Simulation summary

We ran r²SCAN+rVV10 with HSE06 band edges + a polaron self-interaction correction on Cu incorporated on the As sublattice in monoclinic As2Se3 in P21/c, monoclinic (occupying the 4e lattice site, which has 3 selenium nearest neighbours at 2.43 Å on average, with atoms exchanged with the pure elemental phases) (remark: not checked against measurements) and found that its defect formation energy E^f for a mid-gap Fermi level is 0.93 eV and its lowest-formation-energy charge state at midgap is -1 e.
When interstitial Au in hexagonal La2O3 in P-3m1 (with the pure elements as reservoirs) is calculated with HSE06 (remark: a lower state may be missing; not checked against measurements), the defect formation energy E^f for a mid-gap Fermi level is 4.36 eV, the lowest-formation-energy charge state at midgap is 1 e, the formation energy at the VBM for charge state +3 is -1.15 eV, the formation energy at the VBM for charge state +1 is 1.72 eV and the formation energy at the VBM for charge state -1 is 7.56 eV.